Formula; Symmetry; Case; Method; Remark; Result
CsKAuBi; No. 40; -; DFT (PBEsol); -; electron effective mass 0.21 electron masses
Rb2CaMgF6; No. 225; -; HSE06 hybrid DFT; -; electron effective mass 0.48 electron masses
CdZn3Se2Te2; No. 160; +2.25% [11-20] uniaxial strain; Stillinger-Weber (force field); -; "energy relative to the unstrained cell 2.910 meV/atom; uniaxial stress, positive in tension 1.536 GPa"
HgCu2SiS2Se2; Fmm2; -; mBJ; -; calculated smallest direct gap 0.719 eV
BaAuZnIn; No. 160; -; BLYP; -; formation energy -0.5 eV per atom
CdSn4O5; No. 119; -; DFT (PBEsol); -; lowest optical phonon at the zone centre (negative if imaginary) -94.40 cm⁻¹
Cs3Ga3Sb2AsH3; R3; -; MS1; -; energy of mixing from CsGaSbH and CsGaAsH in the P3m1 structure 0.549 meV/atom
Ti2Bi5S12; No. 12; -; DFT (PBEsol); -; volume 23 Å³ per atom
CsHgInI6; No. 149; -; DFT-LDA; -; volume 46 Å³ per atom
SnHf2SiO8; No. 65; -; r2SCAN meta-GGA; doubtful: two programs disagree under PBEsol; "mean lattice thermal conductivity at 300 K 18.75 W/(m K); mean lattice thermal conductivity at 300 K with a single isotope of each element 18.97 W/(m K)"
NiCuTe; F-43m; -2% biaxial strain in the (001) plane; HISS+SOC; -; lowest optical phonon at the zone centre (negative if imaginary) 114.2 cm⁻¹
CaS2; No. 140; -; DFT (PBEsol); -; static dielectric constant 11